Simulation summary

When the aqueous cleavage of the Si-Si bond of SiH2(OH)-SiH2OH (a cluster model of silicon) by HF2⁻ (3 further explicit waters, etchant at 1 mol/L, associative path) is calculated with DLPNO-CCSD(T)/CBS//B3LYP-D4 plus ωB97M-V/SMD solvation (remark: this method missed its lab check; the change with temperature is unreliable), the common logarithm of the transition-state theory (TST) rate per bond per second in 1 molar etchant at 80 °C is -0.6.
When the Si–N bond-breaking reaction between OH⁻ and a cluster mimicking silicon nitride (Si(NH2)2(OH)-NHSiH3) under aqueous conditions (no further explicit waters, etchant at 1 mol/L, associative path) is calculated with ωB97M-V/C-PCM//B3LYP-D4 (remark: this method missed its lab check; the change with temperature is unreliable; with so few waters the separated reactants lie too high, so the etchant seems too reactive; ωB97M-V's Si-N barriers are far below those from measured etch rates), the common logarithm of the transition-state theory (TST) rate per bond per second in 1 molar etchant at 80 °C is 3.7.
When the aqueous cleavage of the Si-N bond of Si(NH2)-NH at a corner of the cage Si4(NH)6, whose other corners bear H (a cluster model of silicon nitride) by HF with H3O⁺ (3 further explicit waters, etchant at 1 mol/L, its parts already together, direct path with no adduct) is calculated with r2SCAN-D4/SMD//B3LYP-D4 (remark: this method missed its lab check; the change with temperature is unreliable; ωB97M-V's Si-N barriers are far below those from measured etch rates), the log10 of the reaction rate per bond in 1/s from the Eyring equation at 80 °C with the preassociated etchant complex at 1 M is 11.1.
When the aqueous cleavage of the Si-Si bond of Si(OSiH3)(SiH3)(OH)-SiH3 (a cluster model of silicon with oxygen) by HF2⁻ (3 further explicit waters, etchant at 1 mol/L, associative path) is calculated with ωB97M-V/C-PCM//B3LYP-D4 (remark: this method missed its lab check; the change with temperature is unreliable), the common logarithm of the transition-state theory (TST) rate per bond per second in 1 molar etchant at 80 °C is 4.0.